DFT results

Crystal & Space group & Case & Theory & Remark & Result & measured \\
\hline
γ-lithium thiophosphate & - & (010) surface & r²SCAN & - & specific surface energy 0.27 J m⁻² & - \\
Gd$_{5}$Y$_{3}$O$_{12}$ & I2$_{1}$2$_{1}$2$_{1}$ & - & r²SCAN & the magnetic order is undecided & net magnetic moment μ 0.35 Bohr magnetons per atom & - \\
monoclinic iron phosphate & - & - & HSE & - & net magnetic moment μ 0.00 Bohr magnetons per atom & - \\
ZnAlSbTe & R3m & (11$\bar{2}$0) surface & r2SCAN+rVV10 & - & semilocal IP 5.15 eV; semilocal EA 3.52 eV & - \\
Ag$_{24}$(AsO$_{4}$)(PO$_{4}$)$_{7}$ & I23 & - & r2SCANh & - & mean atomic volume 13.7 Å³/atom & - \\
ZnSb$_{2}$Te$_{4}$ & R$\bar{3}$m & - & r2SCAN+rVV10 & - & net magnetic moment μ 0.00 Bohr magnetons per atom & - \\
Mg2CoGa3 & Cmcm & - & r²SCAN & - & elongation ratio of the Wulff shape 1.16; flatness of the minimum-surface-energy crystal shape 1.23; surface area fraction of the dominant form on the equilibrium crystal shape 37 %; area-weighted mean surface energy from the Wulff construction 0.89 J m⁻²; E$_{form}$ (5 nm NP) -0.064 eV atom⁻¹; Wulff shape sphericity Ψ 0.93 & - \\
Sn$_{5}$Se$_{7}$ & C2/m & - & r2SCAN+rVV10 & - & ΔE$_{f}$ -0.43 eV atom⁻¹ & - \\
Ti$_{4}$TaGe$_{3}$ & I4/mcm & - & r²SCAN & - & ΔE$_{f}$ -0.66 eV atom⁻¹ & - \\
L10 MnPd & P4/mmm & - & r²SCAN & - & maximum on-site magnetic moment 4.12 μ_B; magnetization 0.00 T; magnitude of the spin polarization at the Fermi level 0.00 %; E(lowest non-FM order) − E(FM) -162 meV per magnetic atom & MnPd (CuAuI type, P4/mmm): ordered moment 4.4 μB (for Mn, 298 K, neutron diffraction) \\
rock-salt lanthanum bismuthide & - & - & r2SCAN+rVV10 & - & surface energy of the most stable facet and termination 0.64 J m⁻²; Φ (lowest-energy face, lowest-energy termination) 3.81 eV & - \\
V$_{9}$Zn & Cmmm & - & r²SCAN & the magnetic order is undecided & net magnetic moment μ 0.00 Bohr magnetons per atom & - \\
YCu$_{3}$S$_{3}$ & R$\bar{3}$ & - & r²SCAN & - & mean atomic volume 17.5 Å³/atom & - \\
Sr$_{7}$PbTa$_{16}$O$_{48}$ & Cm & start: r²SCAN, carriers: holes & G0W0 from r2SCAN & or more & G₀W₀ quasiparticle hole mass in the direction of largest mass 50 m_0 & - \\
Sr$_{2}$CoSi$_{2}$O$_{7}$ & P$\bar{4}$2$_{1}$m & - & r²SCAN & - & elongation ratio of the Wulff shape 1; flatness of the minimum-surface-energy crystal shape 1.29; surface area fraction of the dominant form on the equilibrium crystal shape 38 %; area-weighted mean surface energy from the Wulff construction 1.08 J m⁻²; E$_{form}$ (5 nm NP) -2.799 eV atom⁻¹; Wulff shape sphericity Ψ 0.94 & - \\
Ni$_{3}$In$_{2}$O$_{8}$ & C2/m & (001) surface & r²SCAN & may be polar & specific surface energy 1.24 J m⁻² & - \\
Ti$_{16}$CoSi$_{31}$ & C2 & - & r²SCAN & - & shear modulus μ 111 GPa; Young modulus 266 GPa & - \\
HgInAlO4 & Imma & - & HSE & - & theoretical energy gap 2.02 eV & - \\
K$_{2}$Re$_{3}$S$_{6}$ & C2/c & - & r2SCAN+rVV10 & - & energy cost of the most favourable interchange of two atoms of different species 6.88 eV & - \\
Hf$_{2}$FeGe$_{2}$ & C2/m & - & r²SCAN & - & ΔE$_{f}$ -0.57 eV atom⁻¹ & - \\
Ba$_{2}$WO$_{5}$ & Pnma & - & r²SCAN & - & net magnetic moment μ 0.00 Bohr magnetons per atom & - \\
CaMg$_{7}$Zn$_{4}$O$_{12}$ & P3m1 & - & r2SCANh & - & density ρ 4.71 g/cm^3; signed distance to the hull of all other phases (positive above) 71 meV per atom & - \\
YFe$_{2}$Al & R$\bar{3}$m & - & r²SCAN & - & maximum on-site magnetic moment 2.50 μ_B; magnetization 0.00 T; magnitude of the spin polarization at the Fermi level 0.00 %; E(lowest non-FM order) − E(FM) -32 meV per magnetic atom & - \\
VRu15B24 & P3m1 & - & r²SCAN & - & K$_{0}$ 310 GPa & - \\
Hf$_{4}$BC$_{3}$ & Pm$\bar{3}$m & non-spin-polarized & r²SCAN & - & density ρ 12.32 g/cm^3; cohesive energy (E$_{coh}$) 7.73 eV atom⁻¹; DOS at the Fermi level 0.236 per eV per atom & - \\
Sr4Bi2O & I4mm & - & r2SCAN+rVV10 & - & density ρ 5.95 g/cm^3; signed distance to the hull of all other phases (positive above) -72 meV per atom; cohesive energy (E$_{coh}$) 3.97 eV atom⁻¹ & - \\
Sr$_{2}$IrAl & R3m & - & RPA on RPBE's orbitals, for r2SCAN's lowest face & - & RPA surface energy 0.33 J m⁻² & - \\
La$_{3}$NiZn$_{3}$ & Imm2 & - & r²SCAN & - & average energy of a set of vacancies 0.85 eV & - \\
Li$_{6}$Cu$_{7}$ & R$\bar{3}$m & - & r²SCAN & - & K$_{0}$ 60 GPa & - \\
Cu$_{2}$HgSiSe$_{4}$ & I$\bar{4}$2m & - & r2SCAN+rVV10 & - & {001} Wulff area fraction 17.7 % & - \\
Y$_{2}$Ir$_{3}$Si$_{5}$ & Ibam & (010) surface & DFT-LDA & - & specific surface energy 1.70 J m⁻² & - \\
chromium gallium carbide (Cr$_{2}$GaC) & P6$_{3}$/mmc & (0001) surface & r²SCAN & - & specific surface energy 2.07 J m⁻² & - \\